DFT results

r2SCAN+rVV10 predicts that C5H3NOS (P2_1/c, monoclinic) has a hydrostatic pressure coefficient of the energy gap of -107 meV/GPa, a calculated slope of E_g versus the natural logarithm of volume of 1.18 eV, a calculated a_V (lowest direct gap) of 1.48 eV and an inverse volume compressibility of 11.0 GPa. r2SCAN gives RhSbSe (P213) a hydrostatic pressure coefficient of the energy gap of 9.2 meV/GPa, a calculated slope of E_g versus the natural logarithm of volume of -1.12 eV, a calculated a_V (lowest direct gap) of -0.98 eV and an inverse volume compressibility of 123 GPa. r2SCAN gives Ba2PrRuO6 (Fm-3m) (remark: 4f levels left out; 4f moments left out) a hydrostatic pressure coefficient of the energy gap of -9.3 meV/GPa, a calculated slope of E_g versus the natural logarithm of volume of 1.30 eV, a calculated a_V (lowest direct gap) of 1.13 eV, a logarithmic derivative of the magnetic moment with respect to volume of 0.15 and an inverse volume compressibility of 140 GPa. r2SCAN gives Na6O(SO4)2 (Fm-3m) a hydrostatic pressure coefficient of the energy gap of 80.9 meV/GPa, a calculated slope of E_g versus the natural logarithm of volume of -3.94 eV, a calculated a_V (lowest direct gap) of -3.96 eV and an inverse volume compressibility of 48.7 GPa.